W(110) (clean surface), tris(dimethylamino)silane adsorbed on a full inhibitor layer of (dimethylamino)trimethylsilane (bound by SiMe3(NMe2) → SiC5H14N* + ½ H2; 2.0 per nm²), less one molecule per cell,, supercell area of 1.48 nm² by transition-state theory on optB88-vdW//r2SCAN+rVV10 (remark: not checked against measurements; with estimated vibrations) → Arrhenius E_a for molecular desorption at 250 °C 1.35 eV, log10 of the first-order rate constant for molecular desorption in s⁻¹ at 150 °C 5.0, log10 of the first-order rate constant for molecular desorption in s⁻¹ at 250 °C 8.1, log10 of the first-order rate constant for molecular desorption in s⁻¹ at 350 °C 10.2
bare Ru(0001), (2,4-dimethylpentadienyl)(ethylcyclopentadienyl)ruthenium adsorbed on a full inhibitor layer of bis(dimethylamino)dimethylsilane (bound by SiMe2(NMe2)2 → SiC6H17N2* + ½ H2; 1.9 per nm²), less one molecule per cell,, 1.57 nm² cell by transition-state theory on r2SCAN+rVV10 (remark: not checked against measurements; with estimated vibrations) → Arrhenius E_a for molecular desorption at 250 °C 1.27 eV, log10(ν_des / s⁻¹) for desorption of the intact molecule at 250 °C 18.9, log10 of the first-order rate constant for molecular desorption in s⁻¹ at 150 °C 3.7, log10 of the first-order rate constant for molecular desorption in s⁻¹ at 250 °C 6.7, log10 of the first-order rate constant for molecular desorption in s⁻¹ at 350 °C 8.6
amorphous SiO2 with 4.1 OH per nm², Mo(CO)6 adsorbed on a full inhibitor layer of 1,2,4-triazole (bound by triazole + OH* → C2H2N3* + H2O; 3.4 per nm²), 1.45 nm² cell by transition-state theory on ωB97M-V//r2SCAN+rVV10 (remark: not checked against measurements; one patch of a glass that a learned potential made; the slab has a lower form; with estimated vibrations) → Arrhenius E_a for molecular desorption at 250 °C 0.53 eV, log10 of the first-order rate constant for molecular desorption in s⁻¹ at 150 °C 10.1, log10 of the first-order rate constant for molecular desorption in s⁻¹ at 250 °C 11.3, log10 of the first-order rate constant for molecular desorption in s⁻¹ at 350 °C 12.1
amorphous Si₃N₄ with surface densities of 4.3 NH₂ and 4.3 NH per nm², HfCl4 adsorbed on a full inhibitor layer of CF3COOH (bound by CF3COOH + NH2* → C2O2F3* + NH3; 3.4 per nm²), less one molecule per cell,, supercell area of 1.16 nm² by transition-state theory on ωB97M-V//r2SCAN+rVV10 (remark: not checked against measurements; one patch of a glass that a learned potential made; the slab has a lower form; with estimated vibrations) → Arrhenius E_a for molecular desorption at 250 °C 1.21 eV, log10 of the first-order rate constant for molecular desorption in s⁻¹ at 150 °C 3.9, log10 of the first-order rate constant for molecular desorption in s⁻¹ at 250 °C 6.6, log10 of the first-order rate constant for molecular desorption in s⁻¹ at 350 °C 8.5